r2SCAN meta-GGA gives La2Pt9Al in Cmmm a 11 component of the elastic stiffness tensor in Voigt notation of 263 GPa, a 12 component of the elastic stiffness tensor in Voigt notation of 136 GPa, a 13 component of the elastic stiffness tensor in Voigt notation of 134 GPa, a 22 component of the elastic stiffness tensor in Voigt notation of 275 GPa, a 23 component of the elastic stiffness tensor in Voigt notation of 125 GPa and a 33 component of the elastic stiffness tensor in Voigt notation of 335 GPa. r²SCAN+rVV10 predicts that C$_{12}$H$_{8}$IN$_{3}$ in P-1, triclinic has a 24 component of the elastic stiffness tensor in Voigt notation of -0.5 GPa, a 25 component of the elastic stiffness tensor in Voigt notation of 0.9 GPa, a 26 component of the elastic stiffness tensor in Voigt notation of -4.9 GPa, a 34 component of the elastic stiffness tensor in Voigt notation of 1.5 GPa, a 35 component of the elastic stiffness tensor in Voigt notation of -5.1 GPa and a 36 component of the elastic stiffness tensor in Voigt notation of -0.8 GPa.